DFT results

Calculations on migration of the silver interstitial in hexagonal Zr (P63/mmc) with r²SCAN (remark: this method missed its lab check) yield a highest saddle-point energy relative to the substitutional solute of 2.45 eV.